DFT results

## δ-titanium mononitride, (100) facet
DFT-r2SCAN results
surface energy: 1.52 J/m2

## ordered TiGe0.25Si1.75 (I2_12_12_1), (012) facet
DFT-r2SCAN results
surface energy: 1.85 J/m2

## Y2Zn5Si (Cmcm), (132) facet
DFT-r2SCAN results
surface energy: 1.29 J/m2

## Cr3FeAs4 (P2/m), (10-2) facet
DFT-r2SCAN results
surface energy: 1.16 J/m2

## bismuth copper oxytelluride (BiCuOTe) (P4/nmm), (103) facet
r²SCAN+rVV10 results
surface energy: 0.64 J/m2

## La3AlGe (Fmmm), (001) surface
DFT-r2SCAN results
surface energy: 0.92 J/m2

## CrTiN2 (R-3m), (10-14) facet
DFT-r2SCAN results
surface energy: 1.50 J/m2

## ZnSc3N2 (P63/mmc), (0001) surface
DFT-r2SCAN results
surface energy: 1.31 J/m2

## Hf6Zn6N (Fd-3m), (111) facet
DFT-r2SCAN results
surface energy: 1.84 J/m2

## ZrCuSi2 (P4/nmm), (112) facet
DFT-r2SCAN results
surface energy: 1.81 J/m2

## Fe8Co2Ga (C2/m), (11-1) surface
DFT-r2SCAN results
surface energy: 2.53 J/m2

## zinc-blende Ge0.5Si0.5 (F-43m), (110) facet
DFT-r2SCAN results
surface energy: 1.44 J/m2

## Hf2TiN2 (Immm), (011) surface
DFT-r2SCAN results
surface energy: 2.25 J/m2

## ordered Mn3Ge0.5Si0.5 (P4/mmm), (112) facet
DFT-r2SCAN results
surface energy: 1.60 J/m2

## In2SbP (I-42d), (211) surface
r²SCAN+rVV10 results
surface energy: 0.74 J/m2

## cubic gallium(III) phosphide, (331) facet
r²SCAN+rVV10 results
remark: may be polar
surface energy: 1.38 J/m2
measured: GaP (zinc-blende, F-43m): surface energy = 1.9 J/m² ((110) face)